First-principles data

HSEsol predicts that MgTe in F-43m has an E_f of -1.0 eV atom⁻¹. Experiment gives MgTe (phase not stated) a formation enthalpy of -209.3 kJ/mol (298.15 K).
r2SCAN gives the (110) face of ZrCrSi in P4/nmm a surface energy per unit area of 1.9 J/m^2.
r2SCAN+rVV10 predicts that full-Heusler Fe₂TiSi (elements: metals) has a lowest antisite pair formation energy of 2.06 eV.
r2SCAN predicts that Fe₇Ni₁₆B₆ in F4̄3m has a largest local moment of 3.34 μB, a net magnetization of 1.01 T, a modulus of the electron spin polarization P(E_F) of 49 % and an E(lowest non-FM order) − E(FM) of 41.8 meV per magnetic atom.
r2SCAN gives CaNb₂O₆ in P2₁/c a bulk modulus K of 129 GPa.
HSE06 gives ZrCuGa in F4̄3m a theoretical E_g of 0.0 eV.
r2SCAN gives Y₇Ir₁₆SbO₄₈ in P3̄1m a largest local moment of 0.61 μB, a net magnetization of 0.00 T and an E(lowest non-FM order) − E(FM) of -8 meV per magnetic atom.
r2SCAN predicts that the (123̄2) face of Mg₂CuZn₃ in R3̄m has a surface energy per unit area of 1.3 J/m^2.
HSE06 predicts that ordered Bi₂Se₁.₅S₁.₅ in Pmc2₁ has a theoretical minimum vertical gap between the valence and conduction bands of 1.68 eV and a theoretical band-gap energy (incl. SOC) of 1.11 eV.
the study of doping limits (r2SCAN+rVV10, against HSE06's band edges) gives K₃BiSe₃ in P2₁3 a p-type Fermi-level pinning energy above the valence-band maximum of 0.36 eV, an n-type doping limit (E_CBM − E_F) of 0.41 eV and a max(n-type doping limit below CBM, p-type doping limit above VBM) of 0.41 eV.
r2SCAN predicts that MgCoNi₁₂Si₁₁ in Pmm2 (remark: the magnetic order is undecided) has a largest local moment of 0.33 μB, a net magnetization of 0.03 T, a modulus of the electron spin polarization P(E_F) of 11 % and an E(lowest non-FM order) − E(FM) of 2.9 meV per magnetic atom.
r2SCAN predicts that Ru7Nb3O20 in Pmmn has a modulus of rigidity of 95 GPa and a Young's modulus E of 251 GPa.
r2SCAN+U gives CaNiVO5 in C2/c a largest local moment of 1.46 μB, a net magnetization of 0.00 T, a modulus of the electron spin polarization P(E_F) of 0.00 % and an E(lowest non-FM order) − E(FM) of -7 meV per magnetic atom.
HSE06 gives InVTe₂O₈ in P2₁/c a theoretical E_g of 4.1 eV.
r2SCAN+U+rVV10 gives O1-CoO2 in P-3m1 a modulus of rigidity of 44 GPa and a Young's modulus E of 111 GPa.
r2SCAN predicts that SrMo2O7 in P-1 has a bulk modulus K of 50 GPa.